Computed values

formula	space group	system	theory	result
La3NbO7(001) surface	Cmcm	terminated by 2 O, with LaNb beneath, from the bulk band edges	HSE	E_vac − E_VBM 6.73 eV
AgVP2Se6	P1	-	r2SCAN+rVV10	P–Se nearest-neighbor distance 2.18 angstrom; V–Se nearest-neighbor distance 2.51 angstrom; Ag–Se nearest-neighbor distance 2.77 angstrom
Sr2GeSe4	Ama2	Sb on Ge's site, in the growth that favours it most	r2SCAN+rVV10 with HSE06 band edges	formation energy E_f of the defect with charge +1 for a Fermi level at the top of the valence band -0.45 eV; formation energy E_f of the defect with charge 0 for a Fermi level at the top of the valence band 1.25 eV; formation energy E_f of the defect with charge -1 for a Fermi level at the top of the valence band 3.20 eV
MoxCr1−xTe2 (x = 0.75)	P6_3/mmc	statistically disordered mixed crystal	r2SCAN+rVV10	average magnitude of the local Mo spin moment (atomic spheres) 0.39 μ_B; average magnitude of the local Cr spin moment (atomic spheres) 2.46 μ_B; average magnitude of the local Te spin moment (atomic spheres) 0.05 μ_B
YMoB4(211) surface	Pbam	YMoB4-terminated, with YMoB4 beneath	r²SCAN	azimuthally averaged tensile surface stress 2.1 N/m
alpha-germanium monoselenide	Pnma	V_Se^×, selenium-rich environment	r2SCAN+rVV10	energy of formation with atoms fixed at their unrelaxed positions 2.90 eV; ΔM_tot 0.0 μ_B
La3Gd5O12	I212121	(101) surface, ending in O over GdO, La2O2, GdO, O and GdO, from the bulk band edges	r²SCAN	E_vac − E_VBM 4.52 eV
Y3CuSnS7(10-10) surface	P6_3	S-terminated, with S and Y beneath, from the bulk band edges	HSE	E_vac − E_CBM 3.65 eV
Zn2NiO4(110) surface	Imma	Zn-terminated, with ZnNiO4 beneath	r²SCAN	work function φ 5.29 eV
magnesium sulphate	Pnma	C_O, Wyckoff position 8d at (0.12, 0.07, 0.34), chemical potential limit that minimizes the defect formation energy	r2SCAN with HSE06 band edges	ΔHf (EF = E_VBM + Eg/2) 5.73 eV
wolframite-type nickel molybdate	P2/c	nickel vacancy hopping, ion charge: 2, path: the easiest	HSE06 on a learned potential's paths	migration energy ΔEm 1.71 eV
HfNbGaC(0001) surface	P-3m1	Ga-terminated, with Nb beneath	r²SCAN	work function φ 4.22 eV